Crystal  Case  Method  Remark  Thermochemical onset at 0 K [eV]
gas-phase dissociative electron attachment e⁻ + iBu → C3H6 + CH3⁻  parent molecule: isobutyl radical  r²SCAN-D4//ωB97X-D3(BJ)  not checked against measurements  1.08
gas-phase dissociative electron attachment e⁻ + EtCHO → CH2CH2CHO⁻ + H  parent molecule: propanal  PBE0-D3(BJ)//ωB97X-D3(BJ)  not checked against measurements  3.55
the gas-phase dissociative ionization e⁻ + WF2Cl4 → WFCl4⁺ + F + 2 e⁻  -  PBE0-D3(BJ)//ωB97X-D3(BJ)  not checked against measurements  12.47
the gas-phase dissociative electron attachment e⁻ + CF3CH2OCF2CHF2 → CF3CH2OCF2⁻ + CHF2  parent molecule: 1,1,2,2-tetrafluoroethyl 2,2,2-trifluoroethyl ether  r²SCAN-D4//ωB97X-D3(BJ)  not checked against measurements  2.12
gas-phase dissociative electron attachment e⁻ + Ge(CH2tBu)Cl3 → GeCl3 + CH2tBu⁻  -  PBE0-D3(BJ)//ωB97X-D3(BJ)  not checked against measurements  3.20
dissociative electron ionisation of an isolated BH2F molecule into BH2⁺, atomic fluorine and 2 outgoing electrons  -  ωB97M-V//ωB97X-D3(BJ)  not checked against measurements  15.47
dissociative attachment of a free electron to an isolated BF molecule producing B and F⁻  -  r²SCAN-D4//ωB97X-D3(BJ)  not checked against measurements  4.44
the gas-phase dissociative ionization e⁻ + NiCp(OH) → Ni(OH) + Cp⁺ + 2 e⁻  -  B2GP-PLYP-D3(BJ)//ωB97X-D3(BJ)  not checked against measurements; spin-contaminated; an electronic state is unsure  12.01